First-principles data

Formula  Symmetry  Case  Method  Strain-induced change in total energy [meV/atom]  Shearing stress (τ) [GPa]
BaSrTi2O6  Fm-3m, #225  +4.5% shear strain between [110] and [001]  PET-OMAD-S (machine-learned potential)  9.121  5.330